Simulation summary

We ran DFT (r2SCAN) on Ca2 Ga4 In1 Pd3 (space group P-4m2) and found that its width of hyperbolic range is 0.00 eV and its mean interband ε2 from 800 to 2500 nm is 37.

When Y6Ni2Zn (space group Immm) is calculated with DFT (r2SCAN), the width of hyperbolic range is 0.00 eV and the mean interband ε2 from 800 to 2500 nm is 39.

When Ag8 Sn3 (space group C2/m) is calculated with DFT (r2SCAN), the width of hyperbolic range is 0.00 eV and the mean interband ε2 from 800 to 2500 nm is 48.

When Ga3 Ir2 Sc1 (space group Cmcm) is calculated with DFT (r2SCAN), the width of hyperbolic range is 0.00 eV and the mean interband ε2 from 800 to 2500 nm is 31.

We ran DFT (r2SCAN) on naldrettite (Pd2Sb) and found that its width of hyperbolic range is 0.00 eV and its mean interband ε2 from 800 to 2500 nm is 46.

We ran DFT (r2SCAN) on Ba1 In2 Pt2 (space group C2/c) and found that its width of hyperbolic range is 0.00 eV and its mean interband ε2 from 800 to 2500 nm is 32.

We ran DFT (r2SCAN) on Al1 Ga6 Y2 (space group P-3m1) and found that its width of hyperbolic range is 0.00 eV and its mean interband ε2 from 800 to 2500 nm is 58.

We ran DFT (r2SCAN) on YSn2 (space group Cmcm) and found that its width of hyperbolic range is 0.00 eV and its mean interband ε2 from 800 to 2500 nm is 37.

We ran r2SCAN+rVV10 on O2 Sb3 Sr6 (space group I4/mmm) and found that its width of hyperbolic range is 0.00 eV and its mean interband ε2 from 800 to 2500 nm is 3.8.

We ran DFT (r2SCAN) on Ga6 Ni1 Pt1 (space group C2/m) and found that its width of hyperbolic range is 0.00 eV and its mean interband ε2 from 800 to 2500 nm is 48.

We ran DFT (r2SCAN) on Ba2 Bi1 Pd3 Sn4 (space group P-4m2) and found that its width of hyperbolic range is 0.00 eV and its mean interband ε2 from 800 to 2500 nm is 36.

We ran DFT (r2SCAN) on Ca3 In1 Rh8 (space group R3m) and found that its width of hyperbolic range is 0.00 eV and its mean interband ε2 from 800 to 2500 nm is 57.

When Ti3 Zr4 (space group P6_3/m) is calculated with DFT (r2SCAN), the width of hyperbolic range is 0.00 eV and the mean interband ε2 from 800 to 2500 nm is 56.

We ran DFT (r2SCAN) on Au2 Ir1 Sc4 Zn1 (space group R-3m) and found that its width of hyperbolic range is 0.00 eV and its mean interband ε2 from 800 to 2500 nm is 28.

When La5Mg3 (space group P4/mmm) is calculated with DFT (r2SCAN), the width of hyperbolic range is 0.00 eV and the mean interband ε2 from 800 to 2500 nm is 38.

We ran DFT (r2SCAN) on Ag2 Al3 La2 (space group C2/m) and found that its width of hyperbolic range is 0.00 eV and its mean interband ε2 from 800 to 2500 nm is 40.